Calculated properties

| formula | space group | case | method | calculated widest band gap in the vicinity of the Fermi level [eV] | calculated ε(lowest unoccupied) − ε(highest occupied) [eV] | total spin moment m_s of the cell [μ_B] | largest on-site spin moment [μ_B] | experimental value |
|---|---|---|---|---|---|---|---|---|
| SrTa2O6 | Pnma | K substituting for Sr, 1 in 4 | HSE06 | 2.765 | 1.784 | 1 | 0.765 | undoped SrTa2O6 (orthorhombic, Pnma): band gap = 4.4 eV |